First-principles data

| Crystal | Case | Method | Remark | CBM depth below vacuum [eV] |
|---|---|---|---|---|
| CrPSe4 | sheet, +3% in-plane biaxial strain | LDA | - | 5.32 |
| gallium(II) telluride (GaTe) | sheet, +1.6% in-plane biaxial strain | HSE06 | - | 3.75 |
| ordered Mo0.5W0.5S2 | sheet, uniaxial ΔL/L0 = +4.5% along the in-plane direction orthogonal to a shortest lattice vector | LAK | - | 4.48 |
| In4TeSeS2 | sheet | optB86b-vdW | doubtful | 4.68 |
| SnSSe | sheet, +1% in-plane biaxial strain | HSE06@PBE | - | 5.10 |
| lead dichloride (PbCl2) | sheet, uniaxial Δa/a0 = +0.5%, with a the shortest lattice vector | RPBE | - | 4.18 |
| germanium monotelluride (GeTe) | sheet, -1.5% in-plane biaxial strain | PBEsol | - | 3.51 |
| tin(IV) selenide (SnSe2) | sheet, +2.4% in-plane biaxial strain | PBE | - | 5.38 |
| ZnAl2S4 | sheet | revPBE | - | 3.37 |
| CdGeBr6 | sheet | HSE06@PBE | - | 5.16 |
| molybdic oxide (MoO3) | sheet | PBE | - | 6.58 |
| Sn2NBr | sheet, -0.8% uniaxial strain in its plane, at right angles to a shortest lattice vector | PBE | - | 4.74 |
| ordered W0.5Mo0.5Se2 | sheet, uniaxial ΔL/L0 = +2.4% along the in-plane direction orthogonal to a shortest lattice vector | LAK | - | 3.74 |
| LaYGeI2 | sheet, -0.75% in-plane biaxial strain | PW91+SOC | doubtful | 4.55 |
| gallium(II) selenide (GaSe) | sheet, +1.2% in-plane biaxial strain | PBEsol | - | 3.99 |
| stannic oxide (SnO2) | sheet | PBE | - | 5.76 |